Simulation summary

- Y2ZnAl3 in Fmmm, orthorhombic: DFT-r2SCAN wavelength at the reflectance minimum 540 nm, reflectivity at the dip wavelength 45 %
- YScNi2Si4 in Amm2, orthorhombic: DFT-r2SCAN wavelength at the reflectance minimum 660 nm, reflectivity at the dip wavelength 47 %
- Hf2GaSb3 in P-4m2, tetragonal: DFT-r2SCAN wavelength at the reflectance minimum 560 nm, reflectivity at the dip wavelength 43 %
- Ca3Pt2Si4 in C2/m, monoclinic: DFT-r2SCAN wavelength at the reflectance minimum 490 nm, reflectivity at the dip wavelength 39 %
- Hf2VZn in P4/mmm, tetragonal: DFT-r2SCAN wavelength at the reflectance minimum 480 nm, reflectivity at the dip wavelength 46 %
- ZrNb2Rh5 in Pbam, orthorhombic: DFT-r2SCAN wavelength at the reflectance minimum 550 nm, reflectivity at the dip wavelength 56 %
- LiO2 in Immm, orthorhombic: DFT-r2SCAN wavelength at the reflectance minimum 630 nm, reflectivity at the dip wavelength 26 %
- Ti5Ni4Ru in P4/mmm, tetragonal: DFT-r2SCAN wavelength at the reflectance minimum 630 nm, reflectivity at the dip wavelength 37 %
- PdSbS in Pca21, orthorhombic: DFT-r2SCAN wavelength at the reflectance minimum 480 nm, reflectivity at the dip wavelength 42 %
- Ta2WCr in P4/mmm, tetragonal: DFT-r2SCAN wavelength at the reflectance minimum 580 nm, reflectivity at the dip wavelength 50 %
- Mg3Ag7Ga2 in I4/mmm: DFT-r2SCAN wavelength at the reflectance minimum 410 nm, reflectivity at the dip wavelength 61 %
- Sc4BiPTe2 in P2/m, monoclinic: DFT-r2SCAN wavelength at the reflectance minimum 550 nm, reflectivity at the dip wavelength 33 %
- YHfCu2Sn2 in P-3m1, trigonal: DFT-r2SCAN wavelength at the reflectance minimum 420 nm, reflectivity at the dip wavelength 40 %
- BaIn6Sn2 in P4/mmm, tetragonal: DFT-r2SCAN wavelength at the reflectance minimum 460 nm, reflectivity at the dip wavelength 72 %
- Mn2Rh4GaGe in R-3m, rhombohedral: DFT-r2SCAN wavelength at the reflectance minimum 400 nm, reflectivity at the dip wavelength 38 %
- Ni2B in I4/mcm, tetragonal: DFT-r2SCAN wavelength at the reflectance minimum 580 nm, reflectivity at the dip wavelength 53 %
- ScMgZn10 in Pmmm: DFT-r2SCAN wavelength at the reflectance minimum 650 nm, reflectivity at the dip wavelength 59 %
- SrAgAs in P-62m, hexagonal: DFT-r2SCAN wavelength at the reflectance minimum 640 nm, reflectivity at the dip wavelength 35 %
- KCu2Se2 in I4/mmm, tetragonal: DFT-r2SCAN wavelength at the reflectance minimum 460 nm, reflectivity at the dip wavelength 9 %
- La3MgGa2 in P4/mmm, tetragonal: DFT-r2SCAN wavelength at the reflectance minimum 600 nm, reflectivity at the dip wavelength 57 %
- Cu3Te2Se in Imm2, orthorhombic: DFT-r2SCAN wavelength at the reflectance minimum 480 nm, reflectivity at the dip wavelength 12 %
- La2Pt3CuSn4 in P-4m2: DFT-r2SCAN wavelength at the reflectance minimum 420 nm, reflectivity at the dip wavelength 37 %
- AuSn3Te4 in R3m, rhombohedral: r²SCAN+rVV10 wavelength at the reflectance minimum 440 nm, reflectivity at the dip wavelength 59 %
- LaYZn2In2 in P-3m1, trigonal: DFT-r2SCAN wavelength at the reflectance minimum 460 nm, reflectivity at the dip wavelength 41 %
- Ba3Au2Ga4 in C2/m, monoclinic: DFT-r2SCAN wavelength at the reflectance minimum 460 nm, reflectivity at the dip wavelength 34 %
- Zr3Cu4Si2 in P-62m, hexagonal: DFT-r2SCAN wavelength at the reflectance minimum 560 nm, reflectivity at the dip wavelength 51 %
- ordered Ba0.5Ca0.5ZnGe in P-3m1, trigonal: DFT-r2SCAN wavelength at the reflectance minimum 410 nm, reflectivity at the dip wavelength 37 %
- SrRh3Si7 in R-3c, rhombohedral: DFT-r2SCAN wavelength at the reflectance minimum 580 nm, reflectivity at the dip wavelength 44 %
- Sc3OsAl3Si2 in P-62m, hexagonal: DFT-r2SCAN wavelength at the reflectance minimum 520 nm, reflectivity at the dip wavelength 45 %
- CaCr2As2 in I4/mmm, tetragonal: DFT-r2SCAN wavelength at the reflectance minimum 540 nm, reflectivity at the dip wavelength 33 %
- YPtAsO in P4/nmm, tetragonal: DFT-r2SCAN wavelength at the reflectance minimum 620 nm, reflectivity at the dip wavelength 15 %
- TiV in P4/nmm: DFT-r2SCAN wavelength at the reflectance minimum 460 nm, reflectivity at the dip wavelength 47 %